Task: estimate the r2SCAN result for a (11-20)-oriented rhombohedral ordered Ge0.25Si0.75 surface in R3m (film thickness: 3.9 Å, termination: H).
Answer: ionization energy 5.20 eV

Task: estimate the r2SCAN+rVV10 result for a (110) film of BaTe (about 10 Å thick, with Pb for the outermost Ba).
Answer: ionization energy 5.52 eV

Task: estimate the PBEsol result for a (001)-oriented diamond cubic Si surface in Fd-3m (film thickness: 16.3 Å, termination: H).
Answer: ionization energy 4.84 eV

Task: estimate the LDA result for a freestanding sheet of monoclinic ordered MoS1.5Se0.5 in C2/m (2 monolayers).
Answer: ionization energy 5.69 eV

As measured, InAs (F-43m) has an ionisation energy of 5.31 eV (photothreshold).
Task: estimate the WC result for a (10-10)-oriented WZ InAs surface (thickness t = 11.2 Å).
Answer: ionization energy 4.86 eV

Task: estimate the r2SCAN result for the (11-20) surface of CdHgSTe in R3m (4.5 Å film).
Answer: ionization energy 5.68 eV

Task: estimate the PBE+D3(BJ) result for a sheet of Bi3SbTe6 in Pm (1 layer).
Answer: ionization energy 5.20 eV

Q: What does r2SCAN give for a (010)-oriented orthorhombic In3P2Sb surface in Imm2 (thickness t = 12.9 Å)?
A: The ionization energy is 4.78 eV.

Task: estimate the PBE+D3(BJ) result for a sheet of InGaTe2 in P63mc (1 layer) (remark: doubtful).
Answer: ionization energy 5.25 eV

Q: What does LDA give for the (110) surface of chalcopyrite CuAlS2 in I-42d (5.6 Å film)?
A: The ionization energy is 5.80 eV.

Task: estimate the r2SCAN result for the (001) surface of CdHfO3 in C2/m (14.1 Å film).
Answer: ionization energy 6.41 eV

Task: estimate the LAK result for the (100) surface of IrSbS in Pmn21 (3.8 Å film).
Answer: ionization energy 4.76 eV

Q: What does PBEsol give for the (100) surface of GaAl4Sb5 in Imm2 (8.7 Å film)?
A: The ionization energy is 4.82 eV.

Task: estimate the PBEsol result for the (001) surface of SrHfO3 in Pnma (11.5 Å film).
Answer: ionization energy 5.84 eV

Task: estimate the r2SCAN result for a (111) film of SrF2 (about 10 Å thick, with Cl for the outermost F).
Answer: ionization energy 9.00 eV

Q: What does HSE06@PBE give for a freestanding sheet of monoclinic SnGeSb4Te8 in C2/m (1 layer thick)?
A: The ionization energy is 4.86 eV.

Q: What does LDA give for a freestanding sheet of orthorhombic ordered WS1.5Te0.5 in Pmn2_1 (1 layer thick) (remark: doubtful)?
A: The ionization energy is 6.06 eV.

Task: estimate the HSE06@PBE result for a freestanding sheet of monoclinic InSe in C2/m (3 monolayers).
Answer: ionization energy 5.84 eV

Q: What does PBE0@PBE give for a freestanding sheet of ordered InTe0.5Se0.5 (remark: doubtful)?
A: The ionization energy is 6.30 eV.

Q: What does LDA give for the (11-20) surface of Al2O3 in R-3 (9.6 Å film)?
A: The ionization energy is 7.69 eV.

Task: estimate the r2SCAN result for a (11-20) slab of trigonal ZrTiVN3 (zirconium titanium vanadium nitride) in P3m1 (thickness t = 9.1 Å).
Answer: ionization energy 2.82 eV

Q: What does revPBE+D3(BJ) give for a freestanding sheet of rhombohedral SnZnSe2 (tin zinc selenide) in R3m (1 layer thick) (remark: doubtful)?
A: The ionization energy is 5.15 eV.

Task: estimate the rSCAN result for a freestanding sheet of hexagonal GeC in P-6m2 (1 layer thick).
Answer: ionization energy 5.07 eV

Q: What does PBEsol give for a (010)-oriented M'-YTaO4 surface in P2/c (thickness t = 10.8 Å)?
A: The ionization energy is 7.64 eV.